Q: What does r2SCAN with a full core hole give for an O atom (neighbours Ga at 1.87 Å (which has 4 O), In at 2.20 Å (6 O), Zn at 2.22 Å (5 O), In at 2.24 Å (6 O)) in amorphous In-Ga-Zn-O (In:Ga:Zn = 2:3:1) (non-defective cell, melt-quench realization 7, spectrum broadened by 1 eV, photon energies calibrated using the experimental ZnO peak) (remark: not checked against measurements; a learned potential made the glass)?
A: The O K-edge XANES peak height (absolute cross section, peak 1 of 5) is 1.06 Mb, the X-ray absorption cross-section σ at the 2nd of 5 O K-edge peaks is 0.95 Mb, the σ_abs at the 3rd of 5 O K-edge peaks is 0.70 Mb, the O K-edge absorption cross section at the 4th of 5 peaks is 0.80 Mb and the O K-edge absorption cross section at the 5th of 5 peaks is 0.35 Mb.